Simulation summary

1. Al$_3$Pt$_2$ (P-3m1), (10-10) face, 7.3 Å slab: DFT (PBE) electron work function 4.6 eV
2. BST 50/50 (BaSrTi$_2$O$_6$) (Fm-3m): LAK volume 13 Å³/atom